First-principles data

[r2SCAN] AlInGa₄N₆ (space group Cmm2, #35) (remark: doubtful: it includes the strain energy of another functional's geometry): formation energy per atom = -0.30 eV per atom
[PBE+D3] Al₂S₃ (space group R3̄c, #167): formation energy per atom = -1.20 eV per atom; vs measured: Al2S3 (P61): formation enthalpy = -724 kJ/mol (single crystal, 298 K)
[vdW-DF-cx] HfRhGe (space group P6̄2m, #189) (remark: doubtful: it includes the strain energy of another functional's geometry): formation energy per atom = -0.89 eV per atom
[PBEsol] BaCu2As2 (space group I4/mmm): formation energy per atom = -0.52 eV per atom